Calculated properties

When the $\mathrm{C_{S}}$–$\mathrm{Se_{S}}$ pair in 2H-molybdenum disulfide (2H polytype, at the measured lattice, charge 0) is calculated with r²SCAN (remark: such values missed their lab check, which had only other elements), the initial-state Mo 3d core-level shift (CLS) in binding energy vs. pristine bulk, mean over 3 atoms 1.9 Å from the defect centre is -0.24 eV, the initial-state S 2p core-level shift (CLS) in binding energy vs. pristine bulk, mean over 6 atoms 3.4 Å from the defect centre is -0.05 eV, the initial-state Mo 3d core-level shift (CLS) in binding energy vs. pristine bulk, mean over 3 atoms 3.7 Å from the defect centre is -0.06 eV and the initial-state S 2p core-level shift (CLS) in binding energy vs. pristine bulk, mean over 5 atoms 3.7 Å from the defect centre is -0.05 eV. When Ru on Ti's site in rutile TiO2 [P42/mnm] (charge +3, spin 1/2, about Cs symmetry, nucleus: Ti with 6 O at 1.88 to 2.14 Å, 3.68 Å from the atom with the most spin, mean of 4 alike) is calculated with PBEsol on HSE06 geometries (remark: hardly checked against measurements for such a metal), the ⁴⁷Ti Fermi contact term a$_{iso}$ is -2.34 MHz and the axial component of the ⁴⁷Ti hyperfine tensor, (A∥ − a$_{iso}$)/2 is -0.31 MHz. We ran LAK on r²SCAN geometries on a Zn atom (bonded to 5 O; 3.64 Å from the defect) at interstitial H (charge -1; as H on metal; nearest metals In at 1.8 Å, In at 1.9 Å, In at 2.8 Å, Ga at 3.1 Å and In at 3.5 Å) in amorphous In-Ga-Zn-O (In:Ga:Zn = 5:1:6) (remark: such values missed their lab check; a learned potential made the glass; usually not the lowest form at this charge; includes a lasting rearrangement of the glass) and found that its electric quadrupole interaction constant C_Q(⁶⁷Zn) is -29.9 MHz. When gaseous LaCp2(SiH3) (name: bis(cyclopentadienyl)(silyl)lanthanum) is calculated with binary-encounter-Bethe (BEB) theory on Hartree-Fock orbitals with an ωB97M-V threshold (remark: not checked against measurements), the 50 eV total electron ionisation (EI) cross-section is 31.1 Å², the 70 eV total electron ionisation (EI) cross-section is 32.1 Å², the 100 eV total electron ionisation (EI) cross-section is 30.6 Å², the 200 eV total electron ionisation (EI) cross-section is 23.6 Å², the 500 eV total electron ionisation (EI) cross-section is 13.6 Å² and the 1000 eV total electron ionisation (EI) cross-section is 8.16 Å². We ran DD-RSH-CAM on Y on Al's site in Al4Sb3As [P-43m] (an ordered alloy) and found that its only stable charge state q is 0.00 e. When an O atom (bonded to 4 In; 3.45 Å from the defect) at an O vacancy holding two H (charge 0; as two H on metals; the missing O was bonded to 3 In; nearest metals In at 2.0 Å, In at 2.3 Å, In at 2.5 Å, Zn at 2.9 Å and In at 3.4 Å) in amorphous oxide of In and Zn in the atomic ratio 5:1 is calculated with r²SCAN (remark: such values missed their lab check; a learned potential made the glass), the electric quadrupole coupling constant C_Q of the O-17 nucleus is 1.83 MHz and the η (EFG) is 0.57. When the $\mathrm{F_{O}}$–$\mathrm{Y_{Hf}}$ pair in baddeleyite-type hafnium oxide (charge -1, spin 1/2, on the O site with 3 Hf at a mean 2.08 Å, about C1 symmetry, nucleus: Hf with 7 O at 2.05 to 2.24 Å, 3.37 Å from the atom with the most spin) is calculated with r²SCAN on HSE06 geometries (remark: hardly checked against measurements for such a metal; the orbital term is left out, and may be large; the isotropic part lacks core polarization), the isotropic hyperfine coupling constant of ¹⁷⁷Hf is 14.3 MHz and the dipolar ¹⁷⁷Hf hyperfine coupling constant T (A∥ = a$_{iso}$ + 2T) is -0.95 MHz. We ran r²SCAN+rVV10 with PBEsol's Born charges and ε∞ on BaZrO$_3$ (perovskite, 8 f.u. cell, 1 Sc in place of Zr, 1 F in place of O) (lowest arrangement found, stress-free, space group Pm, pseudocubic axes a ≤ b ≤ c, single domain at 0 K and fixed strain) (remark: this method missed its lab check; the cell is polar, so this may be a frozen ferroelectric's response; its symmetry isn't settled) and found that its mean static relative permittivity is 43.4, its static dielectric constant ε$_0$ in the a direction is 42.6, its total (electronic + ionic) dielectric constant along b is 42.5 and its static permittivity ε$_c$ is 45.2. We ran r²SCAN on the point defect $\mathrm{Fe_{i}}$ in rhombohedral lanthanum aluminate [#167] (in the lowest form on its migration path) (remark: rough, as the host's stress is far from linear; a rival form or path lies close; not checked against measurements) and found that its relaxation volume in charge state +3 with the Fermi level at the valence band maximum is 19.6 Å3 and its relaxation volume (charge state +3, electron reservoir at the CBM) is 16.7 Å3. When AlCl3 adsorbed on the mixed aluminum/scandium-terminated (111) face of Al3Sc already covered with 7.7 bromine atoms per square nanometer (1.16 nm² cell) is calculated with optB88-vdW//rev-vdW-DF2 (remark: the same calculation in rev-vdW-DF2 missed its lab check on clean surfaces; it binds differently on the clean surface), the adsorption energy relative to that on the clean surface (positive = destabilized) is 1.09 eV. When the S PKA in tungsten disulfide (2H polytype, bonded to 3 W, 150-atom cell at 0 K, at r2SCAN+rVV10's lattice, kicked about 3° off [000-1], 128° from pointing at a bonded neighbour, on a line that passes 0.2 Å from the W atom 4.7 Å ahead, one trajectory after a recoil of 9.09 eV) is calculated with HSE06 on r²SCAN geometries (remark: not checked against measurements), the trajectory's peak potential energy above that of the defect-free crystal is 8.75 eV. When the aqueous cleavage of the Si-N bond of Si(NH2)2(OH)-NH2 (a cluster model of silicon nitride) by HF2⁻ with NH4⁺ (3 further explicit waters, etchant at 1 mol/L, its parts already together, associative path) is calculated with ωB97M-V/SMD//B3LYP-D4 (remark: this method missed its lab check; ωB97M-V's Si-N barriers are far below those from measured etch rates), the gas-phase electronic energy term in the Gibbs free energy barrier ΔG‡ at 25 °C is -1.7 kJ/mol, the contribution of implicit solvation to the free energy of activation at 25 °C is 33.0 kJ/mol, the zero-point component ΔE$_{ZPE}$ of the Gibbs activation energy at 25 °C is -8.5 kJ/mol, the thermal correction to ΔH‡ at 25 °C (ZPE not included) is -0.4 kJ/mol and the contribution of the entropy of activation to ΔG‡ at 25 °C (−TΔS‡) is 1.8 kJ/mol. We ran rev-vdW-DF2 on the reaction H2O* → OH* + H* on Ru(10-15) precovered with 1.8 PhEt per nm² (1.69 nm² cell, PhEt: ethylbenzene) (remark: this method missed its lab check on clean surfaces' barriers; the clean surface's cell may differ in width) and found that its transition-state destabilization relative to the clean surface, both energies referenced to the gas (positive = less stable) is 0.40 eV. When a Zn atom (bonded to 4 O; 3.25 Å from the defect) at an O vacancy (charge 0; the missing O was bonded to 2 In and 2 Zn; nearest metals In at 1.5 Å, Zn at 1.8 Å, Zn at 2.2 Å, Ga at 3.0 Å and In at 3.1 Å) in amorphous In-Ga-Zn-O (In:Ga:Zn = 1:1:4) is calculated with r²SCAN (remark: not checked against measurements; a learned potential made the glass; with the core hole its sign may differ), the initial-state chemical shift of the Zn 1s binding energy from its mean in the defect-free film is 0.49 eV and the initial-state contribution to the Zn 1s binding energy shift, referenced to the same atom with no defect present is 0.16 eV. We ran rev-vdW-DF2 on an ordered monolayer of the carboxylic acid C12H25NO2 (R-COOH → RCOO* + H*, R = 11-aminoundecyl, H* on a surface anion) on bare GaN(10-10) (remark: this kind of calculation missed its lab check) and found that its coverage Γ of lowest E per molecule (tested at 2.43, 3.04 and 4.06) is 3.04 molecules/nm². We ran DLPNO-CCSD(T)/CBS//B3LYP-D4 plus ωB97M-V/SMD solvation on the aqueous cleavage of the Si-N bond of SiF3-NHCH3 (a cluster model of SiCN) by F⁻ (3 further explicit waters, etchant at 1 mol/L, associative path) (remark: this method missed its lab check; in ωB97M-V/SMD it lies below a neighboring minimum, so is no barrier from that side) and found that its relative free energy of TS2 at 25 °C (Si-O bond formation, separated reactants taken as zero) is 16.9 kJ/mol and its free energy at 25 °C of the third activated complex (3 hydrogen transfers) with the separated reactants taken as zero is 20.5 kJ/mol. When the gas-phase reaction Mn(iPr-amd)2 + HF → MnF(iPr-amd) + HiPr-amd (iPr-amd: N,N'-diisopropylacetamidinato) is calculated with ωB97M-V//PBE0-D3(BJ) (remark: not checked against measurements), the Gibbs energy change on reaction at 500 K and 1 bar is -29 kJ/mol. When the reaction of the OH⁻ anion with GaCl$_2$(H$_2$O)–NHGa(OH)$_2$(H$_2$O) (model compound for GaN) that cleaves the Ga–N linkage in water (3 further explicit waters, etchant at 1 mol/L, hydrolysis) is calculated with LC-ωPBE-D3(BJ)/SMD//B3LYP-D4 (remark: this method missed its lab check; includes the metal's uptake of water; the metal may hold too few waters; forms with a further bridge, which can be much lower, were left out), the ΔG of the reactant complex vs. separated reactants (25 °C) is -50.7 kJ/mol, the Gibbs free energy of activation for Ga–N bond cleavage at 25 °C relative to the separated reactants is 13.9 kJ/mol and the relative Gibbs energy of the post-reaction complex (25 °C, separated reactants as zero) is -59.6 kJ/mol. When the $\mathrm{F_{O}}$–$\mathrm{V_{O}}$ pair in α-alumina (net spin 0 μB at charge -1 and 1 μB at charge -2) is calculated with DD-r²SCAN (remark: a lower electronic state was found; the same atoms are lower as another defect; such values missed their lab check), the reorganisation energy λ for q = -1, starting at the q = -2 equilibrium geometry is 1.55 eV, the mean number of phonons emitted (Huang–Rhys factor) on relaxing in charge state -1 from the charge -2 geometry is 26, the effective vibrational energy ħΩ of the charge -1 state along the -1/-2 configuration coordinate is 51 meV, the reorganisation energy λ for q = -2, starting at the q = -1 equilibrium geometry is 1.48 eV, the mean number of phonons emitted (Huang–Rhys factor) on relaxing in charge state -2 from the charge -1 geometry is 25 and the effective vibrational energy ħΩ of the charge -2 state along the -1/-2 configuration coordinate is 50 meV. We ran DD-PBE0 on amorphous indium zinc oxide (2:1 In:Zn) with one O replaced by Cl (at an O site originally bonded to Zn at 1.87 Å, In at 2.04 Å, Zn at 2.05 Å, Fermi level at the conduction band minimum, against ½Cl2 and ½O2) (remark: a learned potential made the glass; not checked against measurements; one site in one model; includes a lasting rearrangement of the glass) and found that its energy of formation for charge state +1 is 0.39 eV. When the point defect $\mathrm{Na_{Rh}}$ in rhodium silicide [#62] is calculated with r²SCAN, the q$_{Bader}$(Na) is 0.75 e, the μ(Na) is 0 μB, the relaxation volume ΔV$_{rel}$ is 7.8 Å3, the minimum Na-Si distance is 2.54 Å and the minimum Na-Rh distance is 2.81 Å. When V_Ga near the interface of Si$_3$N$_4$ on polar Al$_{0.25}$Ga$_{0.75}$N surfaces (3.2 Å into the Al0.25Ga0.75N from interface 1, the metal face, (0001), of Al0.25Ga0.75N against Si3N4, at a site bonded to 4 N, Fermi level at the VBM of Al0.25Ga0.75N, against α-Ga) is calculated with r²SCAN (remark: one site in one model; the defect moves or rebonds away from this site; not checked against measurements), the formation energy for a defect charge of +3 is 6.25 eV. We ran rev-vdW-DF2 on the band of the antisymmetric Si-N stretch of NH bonded to two Si (one mode per cell) at the reacting site after the step N-H* + SiHCl3 → N-SiHCl2* + HCl on β-Si3N4(0001) with 6.0 NH2 and 6.0 NH per nm² (1.5 nm² cell) (remark: such values missed their lab check in r2SCAN+rVV10; the product may have lower forms) and found that its ω$_{harm}$ is 972 cm⁻¹. We ran r²SCAN+rVV10 on the ligand transfer F* + SnCl4 → Cl* + SnFCl3, which hands Cl to the added Zr atom (originally bonded to 6 F) on β-ZrF4(100) with one added ZrF4 unit (1.54 nm² cell) (remark: the saddle may be that of another motion) and found that its ZPE correction to the activation energy from the adsorbed state is -0.01 eV and its change in zero-point energy from the separated reactants to the transition state is 0.03 eV.